Computed values

Crystal; Symmetry; Theory; Remark; Result
MgGa2Te2Se2; C2; r²SCAN+rVV10 and r²SCAN; signs depend on the cell's orientation; "piezoelectric stress coefficient e34 0.06 C m⁻²; piezoelectric stress coefficient e36 0.00 C m⁻²"
MoO₃; Pc, no. 7; r2SCAN; signs depend on the cell's orientation; "piezoelectric stress coefficient e31 1.94 C m⁻²; piezoelectric stress coefficient e32 0.72 C m⁻²; piezoelectric stress coefficient e33 -4.26 C m⁻²; piezoelectric stress coefficient e35 -0.29 C m⁻²"
Zn2InPN4; Pmn21; r2SCAN; signs depend on the cell's orientation; "piezoelectric stress coefficient e15 -0.40 C m⁻²; piezoelectric stress coefficient e24 -0.46 C m⁻²; piezoelectric stress coefficient e31 -0.61 C m⁻²; piezoelectric stress coefficient e32 -0.53 C m⁻²; piezoelectric stress coefficient e33 0.93 C m⁻²"
I₂NbO; C2, no. 5; r²SCAN+rVV10 and r²SCAN; signs depend on the cell's orientation; "piezoelectric stress coefficient e14 -0.02 C m⁻²; piezoelectric stress coefficient e16 0.02 C m⁻²; piezoelectric stress coefficient e21 -0.03 C m⁻²; piezoelectric stress coefficient e22 5.31 C m⁻²; piezoelectric stress coefficient e23 -0.10 C m⁻²; piezoelectric stress coefficient e25 0.02 C m⁻²"
GeHfS₄; Cmc2₁, no. 36; r²SCAN+rVV10 and r²SCAN; signs depend on the cell's orientation; "piezoelectric stress coefficient e15 0.13 C m⁻²; piezoelectric stress coefficient e24 0.06 C m⁻²; piezoelectric stress coefficient e31 -0.11 C m⁻²; piezoelectric stress coefficient e32 0.03 C m⁻²; piezoelectric stress coefficient e33 0.01 C m⁻²"
Ga₂SSe₃Zn; P1, no. 1; r2SCAN; signs depend on the cell's orientation; "piezoelectric stress coefficient e21 -0.01 C m⁻²; piezoelectric stress coefficient e22 0.02 C m⁻²; piezoelectric stress coefficient e23 0.01 C m⁻²; piezoelectric stress coefficient e24 0.00 C m⁻²; piezoelectric stress coefficient e25 -0.06 C m⁻²; piezoelectric stress coefficient e26 -0.01 C m⁻²"
Al₂Te₅; Cmc2₁, no. 36; r²SCAN+rVV10 and r²SCAN; signs depend on the cell's orientation; "piezoelectric stress coefficient e15 1.00 C m⁻²; piezoelectric stress coefficient e24 0.06 C m⁻²; piezoelectric stress coefficient e31 0.04 C m⁻²; piezoelectric stress coefficient e32 0.00 C m⁻²; piezoelectric stress coefficient e33 0.09 C m⁻²"
FeMnO₆Ti₂; P1, no. 1; PBEsol+U; signs depend on the cell's orientation; "piezoelectric stress coefficient e21 0.03 C m⁻²; piezoelectric stress coefficient e22 -0.10 C m⁻²; piezoelectric stress coefficient e23 0.07 C m⁻²; piezoelectric stress coefficient e24 -0.16 C m⁻²; piezoelectric stress coefficient e25 -0.12 C m⁻²; piezoelectric stress coefficient e26 -0.20 C m⁻²"
8H-CSi; -; r2SCAN; signs depend on the cell's orientation; "piezoelectric stress coefficient e15 0.03 C m⁻²; piezoelectric stress coefficient e31 0.01 C m⁻²; piezoelectric stress coefficient e33 0.01 C m⁻²"
Cu4MnSi2S7; C2; r²SCAN and PBEsol+U; signs depend on the cell's orientation; "piezoelectric stress coefficient e14 -0.13 C m⁻²; piezoelectric stress coefficient e16 0.10 C m⁻²; piezoelectric stress coefficient e21 0.11 C m⁻²; piezoelectric stress coefficient e22 -0.01 C m⁻²; piezoelectric stress coefficient e23 -0.06 C m⁻²; piezoelectric stress coefficient e25 -0.08 C m⁻²"
In₂STe₃Zn; P1, no. 1; r²SCAN+rVV10 and r²SCAN; signs depend on the cell's orientation; "piezoelectric stress coefficient e11 0.03 C m⁻²; piezoelectric stress coefficient e12 0.00 C m⁻²; piezoelectric stress coefficient e13 0.01 C m⁻²; piezoelectric stress coefficient e14 0.12 C m⁻²; piezoelectric stress coefficient e15 0.00 C m⁻²; piezoelectric stress coefficient e16 0.02 C m⁻²"
CsHoS₄Si; P2₁2₁2₁, no. 19; r²SCAN+rVV10 and r²SCAN; signs depend on the cell's orientation; "piezoelectric stress coefficient e14 0.00 C m⁻²; piezoelectric stress coefficient e25 0.02 C m⁻²; piezoelectric stress coefficient e36 -0.04 C m⁻²"
ordered BeSiAs₀.₅P₁.₅; C2, no. 5; r2SCAN; signs depend on the cell's orientation; "piezoelectric stress coefficient e34 -0.12 C m⁻²; piezoelectric stress coefficient e36 -0.12 C m⁻²"
FeLaMgO₆Sn; Pc, no. 7; r²SCAN+U and HSE06; signs depend on the cell's orientation; "piezoelectric stress coefficient e11 0.47 C m⁻²; piezoelectric stress coefficient e12 -0.32 C m⁻²; piezoelectric stress coefficient e13 -0.55 C m⁻²; piezoelectric stress coefficient e15 -0.11 C m⁻²; piezoelectric stress coefficient e24 -0.18 C m⁻²; piezoelectric stress coefficient e26 -0.26 C m⁻²"
B₃Ca₅FO₉; Cm, no. 8; r2SCAN; signs depend on the cell's orientation; "piezoelectric stress coefficient e31 0.38 C m⁻²; piezoelectric stress coefficient e32 0.37 C m⁻²; piezoelectric stress coefficient e33 0.09 C m⁻²; piezoelectric stress coefficient e35 0.10 C m⁻²"
AgCrO₆Te; Cc, no. 9; r²SCAN and HSE06; signs depend on the cell's orientation; "piezoelectric stress coefficient e11 0.54 C m⁻²; piezoelectric stress coefficient e12 -0.15 C m⁻²; piezoelectric stress coefficient e13 -0.03 C m⁻²; piezoelectric stress coefficient e15 0.01 C m⁻²; piezoelectric stress coefficient e24 0.04 C m⁻²; piezoelectric stress coefficient e26 -0.22 C m⁻²"
Cu2CdGeTe2S2; C2; r2SCAN; signs depend on the cell's orientation; "piezoelectric stress coefficient e14 0.04 C m⁻²; piezoelectric stress coefficient e16 0.04 C m⁻²; piezoelectric stress coefficient e21 0.05 C m⁻²; piezoelectric stress coefficient e22 0.07 C m⁻²; piezoelectric stress coefficient e23 -0.06 C m⁻²; piezoelectric stress coefficient e25 0.03 C m⁻²"
ordered Mg₀.₂₅Cd₀.₅Zn₀.₂₅Te; I4̄, no. 82; r²SCAN+rVV10 and r²SCAN; signs depend on the cell's orientation; "piezoelectric stress coefficient e14 -0.09 C m⁻²; piezoelectric stress coefficient e15 0.01 C m⁻²; piezoelectric stress coefficient e31 0.00 C m⁻²; piezoelectric stress coefficient e36 -0.07 C m⁻²"
FeP4; C2221; r2SCAN; signs depend on the cell's orientation; "piezoelectric stress coefficient e14 -0.14 C m⁻²; piezoelectric stress coefficient e25 -0.34 C m⁻²; piezoelectric stress coefficient e36 0.17 C m⁻²"
Ag₂Ba₂F₂STe; P4mm, no. 99; r2SCAN; signs depend on the cell's orientation; "piezoelectric stress coefficient e15 0.08 C m⁻²; piezoelectric stress coefficient e31 -0.01 C m⁻²; piezoelectric stress coefficient e33 0.01 C m⁻²"
Ga2GeSe; I-42d; r2SCAN; signs depend on the cell's orientation; "piezoelectric stress coefficient e14 0.45 C m⁻²; piezoelectric stress coefficient e36 0.42 C m⁻²"
Ag₄Hg₃Se₉Sn₂; P1, no. 1; r²SCAN+rVV10 and r²SCAN; signs depend on the cell's orientation; "piezoelectric stress coefficient e21 -0.11 C m⁻²; piezoelectric stress coefficient e22 -0.19 C m⁻²; piezoelectric stress coefficient e23 0.03 C m⁻²; piezoelectric stress coefficient e24 0.00 C m⁻²; piezoelectric stress coefficient e25 0.03 C m⁻²; piezoelectric stress coefficient e26 0.11 C m⁻²"
CaV2O4; C2221; r²SCAN+U and HSE06; signs depend on the cell's orientation; "piezoelectric stress coefficient e14 0.01 C m⁻²; piezoelectric stress coefficient e25 -0.01 C m⁻²; piezoelectric stress coefficient e36 0.13 C m⁻²"
CaY2MoO6; P1; r²SCAN+U and HSE06; signs depend on the cell's orientation; "piezoelectric stress coefficient e31 -0.46 C m⁻²; piezoelectric stress coefficient e32 -0.19 C m⁻²; piezoelectric stress coefficient e33 -0.88 C m⁻²; piezoelectric stress coefficient e34 0.02 C m⁻²; piezoelectric stress coefficient e35 0.17 C m⁻²; piezoelectric stress coefficient e36 -0.02 C m⁻²"
Al₇BN₈; Cm, no. 8; r2SCAN; signs depend on the cell's orientation; "piezoelectric stress coefficient e11 -1.39 C m⁻²; piezoelectric stress coefficient e12 0.44 C m⁻²; piezoelectric stress coefficient e13 0.49 C m⁻²; piezoelectric stress coefficient e15 0.02 C m⁻²; piezoelectric stress coefficient e24 0.39 C m⁻²; piezoelectric stress coefficient e26 0.05 C m⁻²"
Se₂W; P6̄m2, no. 187; r²SCAN+rVV10 and r²SCAN; signs depend on the cell's orientation; piezoelectric stress coefficient e22 0.17 C m⁻²
LiFeP2O7; P21; r²SCAN+U and HSE06; signs depend on the cell's orientation; "piezoelectric stress coefficient e34 0.21 C m⁻²; piezoelectric stress coefficient e36 -0.07 C m⁻²"
Ga₂GeS; I4̄2d, no. 122; r2SCAN; signs depend on the cell's orientation; "piezoelectric stress coefficient e14 0.46 C m⁻²; piezoelectric stress coefficient e36 0.39 C m⁻²"
Gd₇O₁₂Y; I2₁2₁2₁, no. 24; r²SCAN and HSE06; signs depend on the cell's orientation; "piezoelectric stress coefficient e14 0.00 C m⁻²; piezoelectric stress coefficient e25 0.00 C m⁻²; piezoelectric stress coefficient e36 0.00 C m⁻²"
B4C; Cm; r2SCAN; signs depend on the cell's orientation; "piezoelectric stress coefficient e31 -0.02 C m⁻²; piezoelectric stress coefficient e32 0.13 C m⁻²; piezoelectric stress coefficient e33 0.05 C m⁻²; piezoelectric stress coefficient e35 -0.10 C m⁻²"
Ag₂GeHgSTe₃; Cm, no. 8; r²SCAN+rVV10 and r²SCAN; signs depend on the cell's orientation; "piezoelectric stress coefficient e11 -0.85 C m⁻²; piezoelectric stress coefficient e12 0.29 C m⁻²; piezoelectric stress coefficient e13 -0.05 C m⁻²; piezoelectric stress coefficient e15 0.11 C m⁻²; piezoelectric stress coefficient e24 -0.11 C m⁻²; piezoelectric stress coefficient e26 -0.06 C m⁻²"
MoO₅P; Cc, no. 9; r²SCAN+U and HSE06; signs depend on the cell's orientation; "piezoelectric stress coefficient e31 0.05 C m⁻²; piezoelectric stress coefficient e32 -0.03 C m⁻²; piezoelectric stress coefficient e33 1.07 C m⁻²; piezoelectric stress coefficient e35 0.94 C m⁻²"